Computed values

## Al2AsSb [No. 166], Sn atom occupying a Sb lattice site (SnSb), on 1 of 13 sublattice sites
PET-MAD-S 1.6 (machine-learned potential) results
substitutional energy: 0.36 eV